crystal; functional; result
O adsorbed on monolayer Pd on Rh(111) under +1% strain; the mean of r2SCAN and BEEF-vdW; "E_ad of O at 1/4 ML coverage -1.02 eV; O adsorption energy (θ = 1/4 → 1/2 ML) -0.36 eV; E_ads(O) from 1/2 to 1 ML 0.9 eV; energy change on swapping the surface and subsurface layers under oxygen -0.14 eV/atom"
O/Ti(0001) (ε = -2%); the mean of r2SCAN and BEEF-vdW; "E_ad of O at 1/4 ML coverage -6.03 eV; O adsorption energy (θ = 1/4 → 1/2 ML) -5.63 eV; E_ads(O) from 1/2 to 1 ML -4.79 eV; energy change on swapping the surface and subsurface layers under oxygen 0.00 eV/atom"
O adsorbed on monolayer Tc on Pd(111) under +2% strain; RPA (VASP, k points: 12); E_ad of O at 1/4 ML coverage -3.85 eV
O/Pt(1 ML)/Au(111); r2SCAN (our DFT code, four layers); "E_ad of O at 1/4 ML coverage -1.69 eV; O adsorption energy (θ = 1/4 → 1/2 ML) -1.07 eV"
chemisorbed O on 1 ML of Rh on Ru-covered Os(0001); HSE06 (our DFT code, free layers: 3, k points: 12, layers: 6, vacuum ang: 18); "E_ad of O at 1/4 ML coverage -2.00 eV; adsorption-induced work-function shift ΔΦ at θ = 1/4 ML 0.61 eV"
O/Rh(1 ML)/Ir/Rh(111) system subjected to +1% strain; BEEF-vdW (VASP, free layers: 3, k points: 12, layers: 7); "E_ad of O at 1/4 ML coverage -1.85 eV; O adsorption energy (θ = 1/4 → 1/2 ML) -1.41 eV"
chemisorbed O on 1 ML of Ir on Pt-covered Os(0001); HSE06 (VASP, free layers: 2, layers: 4); "E_ad of O at 1/4 ML coverage -2.25 eV; adsorption-induced work-function shift ΔΦ at θ = 1/4 ML 0.24 eV"
O/Cu(1 ML)/Ir(111); r2SCAN (our DFT code); "E_ad of O at 1/4 ML coverage -2.28 eV; O adsorption energy (θ = 1/4 → 1/2 ML) -1.21 eV; E_ads(O) from 1/2 to 1 ML 0.16 eV; adsorption-induced work-function shift ΔΦ at θ = 1/4 ML 0.86 eV; out-of-plane O vibration frequency at 1/4 monolayer 427 cm⁻¹"
oxygen on Co(0001) at -2% strain; r2SCAN (our DFT code, free layers: 2, k points: 12, layers: 4); "E_ad of O at 1/4 ML coverage -2.67 eV; O adsorption energy (θ = 1/4 → 1/2 ML) -1.73 eV"
oxygen on a monolayer of Co on Cu(111) at +3% strain; the mean of r2SCAN and BEEF-vdW; "E_ad of O at 1/4 ML coverage -3.21 eV; O adsorption energy (θ = 1/4 → 1/2 ML) -2.18 eV; E_ads(O) from 1/2 to 1 ML -1.89 eV; adsorption-induced work-function shift ΔΦ at θ = 1/4 ML 0.14 eV; out-of-plane O vibration frequency at 1/4 monolayer 427 cm⁻¹; energy change on swapping the surface and subsurface layers under oxygen 0.58 eV/atom"
oxygen on Os(0001) at -1% strain; the mean of r2SCAN and BEEF-vdW; "E_ad of O at 1/4 ML coverage -2.47 eV; out-of-plane O vibration frequency at 1/4 monolayer 513 cm⁻¹; energy change on swapping the surface and subsurface layers under oxygen 0.00 eV/atom"
O/Zr(1 ML)/Hf/Zr(0001) system subjected to -1.3% strain; HSE06 (VASP, free layers: 2, k points: 12, layers: 4); "E_ad of O at 1/4 ML coverage -6.09 eV; adsorption-induced work-function shift ΔΦ at θ = 1/4 ML -0.34 eV"
O/Co(1 ML)/Ni/Co(0001) system subjected to -2% strain; the mean of r2SCAN and BEEF-vdW; "E_ad of O at 1/4 ML coverage -2.58 eV; O adsorption energy (θ = 1/4 → 1/2 ML) -1.50 eV; energy change on swapping the surface and subsurface layers under oxygen 0.13 eV/atom"
oxygen on a monolayer of Re on Os(0001) at +3% strain; HSE06 (VASP, free layers: 2, layers: 4); "E_ad of O at 1/4 ML coverage -3.77 eV; adsorption-induced work-function shift ΔΦ at θ = 1/4 ML 0.00 eV"
O/Mo(110) (ε = -2%); r2SCAN (VASP, free layers: 2, k points: 12, layers: 4); "E_ad of O at 1/4 ML coverage -4.39 eV; O adsorption energy (θ = 1/4 → 1/2 ML) -4.04 eV; E_ads(O) from 1/2 to 1 ML -3.46 eV"
chemisorbed O on 1 ML of Al on Ru-covered Pd(111); the mean of r2SCAN and BEEF-vdW; "E_ad of O at 1/4 ML coverage -4.65 eV; O adsorption energy (θ = 1/4 → 1/2 ML) -4.57 eV; E_ads(O) from 1/2 to 1 ML -5.07 eV; energy change on swapping the surface and subsurface layers under oxygen 0.27 eV/atom"
O on 2 ML Rh/Os(0001); r2SCAN (our DFT code, free layers: 2, k points: 12, layers: 4); "E_ad of O at 1/4 ML coverage -2.42 eV; O adsorption energy (θ = 1/4 → 1/2 ML) -1.73 eV"
O adsorbed on monolayer Mo on Ru(0001) under +1% strain; the mean of r2SCAN and BEEF-vdW; "E_ad of O at 1/4 ML coverage -4.35 eV; energy change on swapping the surface and subsurface layers under oxygen 0.47 eV/atom"
O adsorbed on the Re/Ir/Re(0001) sandwich structure; the mean of r2SCAN and BEEF-vdW; "E_ad of O at 1/4 ML coverage -3.57 eV; energy change on swapping the surface and subsurface layers under oxygen 0.57 eV/atom"
O/Ag(1 ML)/Au/Ag(111) system subjected to +2% strain; the mean of r2SCAN and BEEF-vdW; "E_ad of O at 1/4 ML coverage -0.55 eV; out-of-plane O vibration frequency at 1/4 monolayer 348 cm⁻¹; energy change on swapping the surface and subsurface layers under oxygen 0.11 eV/atom"
O adsorbed on the Re/Tc/Re(0001) sandwich structure; the mean of r2SCAN and BEEF-vdW; "E_ad of O at 1/4 ML coverage -3.55 eV; out-of-plane O vibration frequency at 1/4 monolayer 531 cm⁻¹; energy change on swapping the surface and subsurface layers under oxygen -0.20 eV/atom"
O on 2 ML Pd/Pt(111); RPA (VASP); E_ad of O at 1/4 ML coverage -1.19 eV
O/Ir(111) (ε = +3%); r2SCAN (VASP, four layers); "E_ad of O at 1/4 ML coverage -2.01 eV; adsorption-induced work-function shift ΔΦ at θ = 1/4 ML 0.02 eV"
O adsorbed on monolayer Ru on Pd/Pt(111) under -0.7% strain; the mean of r2SCAN and BEEF-vdW; "E_ad of O at 1/4 ML coverage -3.22 eV; energy change on swapping the surface and subsurface layers under oxygen 0.36 eV/atom"
O/Cu(1 ML)/Ni/Cu(111) system subjected to -2% strain; BEEF-vdW (Quantum ESPRESSO, free layers: 2, k points: 12, layers: 4); "E_ad of O at 1/4 ML coverage -1.45 eV; adsorption-induced work-function shift ΔΦ at θ = 1/4 ML 1.25 eV"
O/Rh(1 ML)/Au(111); PET-MAD (a learned potential); "E_ad of O at 1/4 ML coverage -4.08 eV; O adsorption energy (θ = 1/4 → 1/2 ML) -3.43 eV; E_ads(O) from 1/2 to 1 ML -2.63 eV; out-of-plane O vibration frequency at 1/4 monolayer 389 cm⁻¹"
chemisorbed O on 1 ML of Ru on Ir-covered Rh(111); the mean of r2SCAN and BEEF-vdW; "E_ad of O at 1/4 ML coverage -2.81 eV; out-of-plane O vibration frequency at 1/4 monolayer 487 cm⁻¹; energy change on swapping the surface and subsurface layers under oxygen 0.32 eV/atom"
O adsorbed on monolayer Re on W(110) under +1% strain; the mean of r2SCAN and BEEF-vdW; "E_ad of O at 1/4 ML coverage -3.51 eV; O adsorption energy (θ = 1/4 → 1/2 ML) -3.18 eV; E_ads(O) from 1/2 to 1 ML -2.73 eV; adsorption-induced work-function shift ΔΦ at θ = 1/4 ML 0.23 eV; out-of-plane O vibration frequency at 1/4 monolayer 492 cm⁻¹; energy change on swapping the surface and subsurface layers under oxygen -0.12 eV/atom"
O adsorbed on monolayer Re on Rh(111) under +3% strain; the mean of r2SCAN and BEEF-vdW; "E_ad of O at 1/4 ML coverage -3.55 eV; adsorption-induced work-function shift ΔΦ at θ = 1/4 ML -0.09 eV; energy change on swapping the surface and subsurface layers under oxygen 0.22 eV/atom"
O/Zn(1 ML)/Os(0001); the mean of r2SCAN and BEEF-vdW; "E_ad of O at 1/4 ML coverage -1.93 eV; O adsorption energy (θ = 1/4 → 1/2 ML) -1.47 eV; E_ads(O) from 1/2 to 1 ML 0.48 eV; adsorption-induced work-function shift ΔΦ at θ = 1/4 ML 0.70 eV; out-of-plane O vibration frequency at 1/4 monolayer 402 cm⁻¹; energy change on swapping the surface and subsurface layers under oxygen 0.84 eV/atom"
chemisorbed O on 1 ML of Al on Ag-covered Au(111); RPA (VASP, free layers: 2, k points: 12, layers: 4); E_ad of O at 1/4 ML coverage -4.44 eV
oxygen on a monolayer of Ir on Ru on Ir(111) at +2% strain; r2SCAN (VASP, free layers: 2, k points: 12, layers: 4, spin orbit: False); "E_ad of O at 1/4 ML coverage -1.82 eV; out-of-plane O vibration frequency at 1/4 monolayer 483 cm⁻¹"